Computed values

With r2SCAN on r2SCAN+rVV10 geometries, we obtain for a free-standing (111) film of 5 cation layers cut from rhombohedral (R3) HfO2 (indexed on a 5.1 × 5.1 × 5.1 Å cell, with 1 HF taken up on each face per 44 Å² cell, faces named by its polarization as cut) (remark: not checked against measurements; the film left that phase as it relaxed, and what it became depends on the search; rough, as the bare film leaves this phase) an average adsorption energy E$_{ads}$ per HF molecule, referenced to the clean slab (negative if favourable) of -2.182 eV. Calculations on a free-standing (101) film of 6 cation layers cut from polar orthorhombic (Pca21) Hf0.5Zr0.5O2 (polar axis c, Hf and Zr in alternate planes, with 1 × (OH⁻ added on the positive face and H⁺ added on the negative face) per 37 Å² cell) with PBEsol on r2SCAN+rVV10 geometries (remark: not checked against measurements; the bare film is only metastable) yield a reaction energy ΔE per +/− charge pair deposited on the surfaces of the adsorbate-free slab, with H$_{2}$O as reactant (negative if downhill) of -2.767 eV. With r2SCAN on r2SCAN+rVV10 geometries, we obtain for a substrate-free ZrO$_{2}$ film with a thickness of 8 cation layers, cut parallel to the (011) plane of the polar Pca21 crystal (spontaneous polarization along c, positive termination takes up 1 OH⁻ and negative termination 1 H⁺, both per 38 Å²) (remark: not checked against measurements; the bare film is only metastable) a reaction energy ΔE per +/− charge pair deposited on the surfaces of the adsorbate-free slab, with H$_{2}$O as reactant (negative if downhill) of -2.661 eV.